cubic Nb [Im-3m], free-standing (110) nanofilm (thickness 3.99 nm), at 300 K, for charge transport in the [001] direction in a slab of 17 atomic planes / r2SCAN (remark: not checked against measurements; a lower magnetic state may have been missed) / ballistic electrical conductance per unit width with a rigid -0.2 eV shift of the Fermi level: 97.5 G₀/nm / ballistic electrical conductance per unit width with a rigid -0.1 eV shift of the Fermi level: 94.3 G₀/nm / ballistic electrical conductance per unit width with a rigid +0.1 eV shift of the Fermi level: 83.8 G₀/nm / ballistic electrical conductance per unit width with a rigid +0.2 eV shift of the Fermi level: 78.1 G₀/nm